Simulation summary

We ran LDA on ordered Al0.2In0.4Ga0.4P in I-4m2, #119 and found that its reciprocal of the direction-averaged inverse hole effective mass is 0.203 m0, its maximum zone-centre vibrational frequency of the computational cell is 440.7 1/cm and its formation energy referenced to the I-4m2 phases of In3Ga2P5 and Al3Ga2P5 is 6.941 meV atom⁻¹.